When Hf2N2O in C2/m (+2% biaxial strain in the (001) plane) is calculated with r2SCAN meta-GGA (remark: doubtful), the strain energy is 11.54 meV/atom.

We ran PET-MAD-S 1.6 (machine-learned potential) on ordered In$_{0.375}$Ga$_{0.625}$Sb$_{0.625}$As$_{0.375}$ in Pmm2 (under biaxial strain of +1% in the (100) plane) and found that its strain energy is 1.758 meV/atom and its mean biaxial stress (tension positive) is 0.995 GPa.